{"compound": "(010) Ba₂AgIn₂ surface", "space_group": "C2/m", "system": "7.8 Å slab", "method": "HISS", "calculated bandgap energy [eV]": 0.00}
{"compound": "RuAl₂", "space_group": "I4/mmm", "method": "SevenNet-l3i5 (machine-learned potential)", "V/N [Å^3/atom]": 14.1}
{"compound": "Rh₂InSn", "space_group": "I4/mmm", "method": "MACE-MPA-0 (machine-learned potential)", "remark": "doubtful: it relaxed to a cell whose proportions differ from the given one's by over 8%", "GH [GPa]": 19.18, "aggregate Young's modulus Y (VRH) [GPa]": 54.72, "stiffness matrix element C11 [GPa]": 132.7, "stiffness matrix element C12 [GPa]": 120.0, "stiffness matrix element C44 [GPa]": 38.46, "Poisson's ratio from the Hill-averaged bulk and shear moduli": 0.427}
{"compound": "ZrNbO4", "space_group": "C2/m", "method": "HISS", "calculated bandgap energy [eV]": 1.64}